Task: estimate the transition-state theory on r²SCAN+rVV10 result for the reaction O-[C6H15Si]* + Ru(EtCp)2 → O-Ru(EtCp)* + [C6H15Si]EtCp (Ru(EtCp)2 = bis(ethylcyclopentadienyl)ruthenium) at a full inhibitor layer of (tert-butyl)(dimethylamino)dimethylsilane (bound by SiMe2(tBu)(NMe2) + H* → SiC6H15* + C2H7N; 2.1 per nm²), less one molecule per cell, on amorphous SiO2 with 4.1 OH per nm² (1.45 nm² cell, gas at 10 Pa) (remark: not checked against measurements; from a constrained structure, not a true saddle; one patch of a glass that a learned potential made; the final products' energy is unknown; the slab has a lower form; with estimated vibrations).
Answer: common logarithm of the net per-site reaction rate in s⁻¹ at 150 °C, competition from other reactions ignored -54.0, common logarithm of the net per-site reaction rate in s⁻¹ at 250 °C, competition from other reactions ignored -44.4 and common logarithm of the net per-site reaction rate in s⁻¹ at 350 °C, competition from other reactions ignored -37.7

Task: estimate the transition-state theory on optB88-vdW//r²SCAN+rVV10 result for the reaction [C4H9S]* + TaCl5 → Cl* + [C4H9S]TaCl4 at a full inhibitor layer of butanethiol (bound by BuSH → C4H9S* + ½ H2; 5.7 per nm²) on bare (0001) face of ruthenium (surface cell area 1.57 nm², p = 10 Pa) (remark: not checked against measurements; from a constrained structure, not a true saddle; the top may be a constrained point on the way into the layer; with estimated vibrations).
Answer: common logarithm of the net per-site reaction rate in s⁻¹ at 250 °C, competition from other reactions ignored -16.6, common logarithm of the net per-site reaction rate in s⁻¹ at 400 °C, competition from other reactions ignored -13.2 and common logarithm of the net per-site reaction rate in s⁻¹ at 550 °C, competition from other reactions ignored -10.9